First-principles data

At the DFT-r2SCAN level, Li3BeBrF4 in R3m shows a volume of 13.9 Å³/atom.
According to DFT-r2SCAN, LiSi4C2N3 in Cmc21 has a volume of 9.9 Å³/atom.
According to DFT-r2SCAN, Cu2Te (copper(I) telluride) in P6/mmm has a volume of 23.2 Å³/atom.
At the DFT-r2SCAN level, Ni2TeO6 in P-31m shows a volume of 9.7 Å³/atom.
According to DFT-r2SCAN, Mn2FePd3Sb3 in Imm2 has a volume of 19.7 Å³/atom.
At the DFT-PBE level, HfTiMo in Cmcm shows a volume of 18.2 Å³/atom.
According to DFT-PBE, Rb2NaInSb2 in Ibam has a volume of 37.9 Å³/atom.
According to r2SCAN+rVV10, NaLiSnTe2 in P4/nmm has a volume of 27.8 Å³/atom.